Simulation summary

Formula	Symmetry	System	observed	Functional	Remark	Result
Fd-3m Ag2MoO4(110) on P42/mnm TiO2(110)	-	-	-	r2SCAN+rVV10 with HSE06 band edges	-	E_v(Ag2MoO4) - E_v(TiO2) 0.486 eV; E_c(Ag2MoO4) - E_c(TiO2) 0.607 eV
Pbca PdS2(001) on F-43m GaAs(110), fit 2	-	-	-	r2SCAN+rVV10 with HSE06 band edges	-	E_v(PdS2) - E_v(GaAs) -0.0883 eV; E_c(PdS2) - E_c(GaAs) -0.488 eV
Pm-3m Sr3SnO (110) contact to F-43m InAs (110)	-	-	-	r2SCAN+rVV10 with HSE06 band edges	this method failed a lab check: a barrier's change between two metals on one substrate	Φ_Bn -0.592 eV; Φ_Bp 0.883 eV
Bi2SeS2	Pnma, no. 62	(1 0 0)-oriented surface	-	r2SCAN+D4	-	VBM depth below vacuum 5.7 eV
P63/mmc Ru (0001) on Pm-3m BaMoO3 (111)	-	-	-	r2SCAN+rVV10	-	work per unit area to separate the interface into two free surfaces 3.41 J m⁻²; minimum atom–atom distance between film and substrate 2.36 Å; ΔΦ (Ru relative to BaMoO3) 1.09 eV
Im-3m Nb(110) on P63/mmc GaS(0001)	-	-	-	r2SCAN+rVV10 with HSE06 band edges	this method failed a lab check: a barrier's change between two metals on one substrate	Φ_Bn 1.26 eV; Φ_Bp 1.01 eV
P63/mmc Ti (0001) on P-6m2 WC (10-10), coincidence cell 4	-	-	-	r2SCAN+rVV10	-	work per unit area to separate the interface into two free surfaces 6.44 J m⁻²; minimum atom–atom distance between film and substrate 1.94 Å; ΔΦ (Ti relative to WC) -0.709 eV
GeI2/MoSe2 vdW heterojunction	-	-	-	HSE06 with r2SCAN's spin-orbit shift	-	computed energy gap of MoSe2 1.79 eV; computed energy gap of GeI2 2.66 eV
Fm-3m Ag(100) on Fm-3m CaTe(100)	-	-	-	r2SCAN+rVV10 with HSE06 band edges	this method failed a lab check: a barrier's change between two metals on one substrate	Φ_Bn 0.664 eV; Φ_Bp 1.36 eV
NaNb6Te8	P-3, no. 147	-	-	r2SCAN	-	ΔE_f -0.6 eV per atom
P21/c MoO2 (10-1) on I4/mmm Bi2O2Te (112)	-	-	-	r2SCAN+rVV10	-	minimum atom–atom distance between film and substrate 2.20 Å; dipole-induced potential shift at the interface 0.920 eV
Fd-3m MgAl2O4 (110)/F-43m CdTe (110) stack	-	-	-	r2SCAN+rVV10 with HSE06 band edges	-	E_v(MgAl2O4) - E_v(CdTe) -2.69 eV; E_c(MgAl2O4) - E_c(CdTe) 3.29 eV
In on a Ge (111) substrate	-	-	In on Ge: Schottky barrier for electrons 0.64 eV (300 K)	r2SCAN with HSE06 band edges	-	Φ_Bn 0.715 eV; Φ_Bp -0.0625 eV
P63/mmc NbSe2 (0001) contact to P63mc CdS (11-20), coincidence cell 2	-	-	-	r2SCAN+rVV10 with HSE06 band edges	this method failed a lab check: a barrier's change between two metals on one substrate	Φ_Bn 1.25 eV; Φ_Bp 0.936 eV
I4/mcm Zr2Ni (110) on I4/mcm Ir3Si (101)	-	-	-	r2SCAN+rVV10	-	work per unit area to separate the interface into two free surfaces 5.70 J m⁻²; minimum atom–atom distance between film and substrate 2.67 Å; ΔΦ (Zr2Ni relative to Ir3Si) -1.63 eV
Pbam Ti9Se2(010) on P-3m1 TiS2(0001)	-	-	-	r2SCAN+rVV10	-	minimum atom–atom distance between film and substrate 2.42 Å; dipole-induced potential shift at the interface -1.87 eV
Mo (110) on top of anatase-type TiO2 (001)	-	-	-	r2SCAN+rVV10	-	interfacial distance 1.38 Å
Fd-3m NdMg2(111) on P63/mmc Ru(0001)	-	-	-	r2SCAN+rVV10	-	work per unit area to separate the interface into two free surfaces 3.45 J m⁻²; minimum atom–atom distance between film and substrate 2.53 Å; ΔΦ (NdMg2 relative to Ru) -1.83 eV
P6/mmm TaB2 (0001) on I41/a CaMoO4 (101)	-	-	-	r2SCAN+rVV10	this method failed a lab check: work of separation	work per unit area to separate the interface into two free surfaces 1.75 J m⁻²
R3m GeTe (11-20)/R-3m CdCl2 (0001) stack	-	-	-	r2SCAN+rVV10 with HSE06 band edges	-	E_v(GeTe) - E_v(CdCl2) 4.12 eV; E_c(GeTe) - E_c(CdCl2) -0.0341 eV
Rh7Ir	Fm-3m, no. 225	-	-	r2SCAN	-	ΔE_f 0.0 eV per atom
In0.3125Ga0.6875As0.1875P0.8125/GaAs1−xPx (x = 0.0625) heterojunction, strained to GaAs (001)	-	-	-	HSE06 with spin–orbit coupling	-	E_c(GaAs0.9375P0.0625) - E_c(In0.3125Ga0.6875As0.1875P0.8125) -0.138 eV; E_v(In0.3125Ga0.6875As0.1875P0.8125) - E_v(GaAs0.9375P0.0625) -0.298 eV; computed energy gap of In0.3125Ga0.6875As0.1875P0.8125 1.79 eV; computed energy gap of GaAs0.9375P0.0625 1.35 eV
Fd-3m Ge (100)/Pm-3m SrTiO3 (100) stack	-	-	-	r2SCAN+rVV10 with HSE06 band edges	-	E_v(Ge) - E_v(SrTiO3) 3.39 eV; E_c(Ge) - E_c(SrTiO3) 0.722 eV
In(SeO3)(OH)	P-1, no. 2	-	-	HSE06	-	computed minimum direct band gap 5.25 eV; computed electronic band gap E_g with SOC included 5.25 eV
Fm-3m TaC (100) on Pnma PtSi (100)	-	-	-	r2SCAN+rVV10	-	work per unit area to separate the interface into two free surfaces 2.32 J m⁻²; minimum atom–atom distance between film and substrate 1.85 Å; ΔΦ (TaC relative to PtSi) -1.54 eV
Fm-3m Pd (100) contact to P63mc GaN (10-10)	-	-	Pd on GaN: Schottky barrier for electrons 0.91 eV (n-type, chemically cleaned, air-exposed, I-V), Schottky barrier for holes 1.5 eV (chemically cleaned, air-exposed surface, SXPS)	r2SCAN+rVV10 with HSE06 band edges	this method failed a lab check: a barrier's change between two metals on one substrate	Φ_Bn 1.72 eV; Φ_Bp 1.48 eV
Im-3m Nb (100) on I-42d MgGeP2 (110)	-	-	-	r2SCAN+rVV10	-	minimum atom–atom distance between film and substrate 2.47 Å; dipole-induced potential shift at the interface -1.01 eV
Fdd2 PtF4 (110)/Fd-3m Si (111) stack	-	-	-	r2SCAN+rVV10 with HSE06 band edges	-	E_v(PtF4) - E_v(Si) -1.25 eV; E_c(PtF4) - E_c(Si) 0.933 eV
ZrB2 on GaSb(110)	-	-	-	r2SCAN	-	specific interface energy γ_i 1.69 J m⁻²
Ta4FeGa	P4/mcc, no. 124	-	-	r2SCAN	-	ΔE_f -0.2 eV per atom
Cmcm BaZnOS (010) on Fm-3m NaI (100)	-	-	-	r2SCAN+rVV10	-	work per unit area to separate the interface into two free surfaces 0.290 J m⁻²; minimum atom–atom distance between film and substrate 2.86 Å; dipole-induced potential shift at the interface 0.591 eV
Fm-3m ZrN (100) on P42/mnm MgF2 (100)	-	-	-	r2SCAN+rVV10	this method failed a lab check: work of separation	work per unit area to separate the interface into two free surfaces 0.598 J m⁻²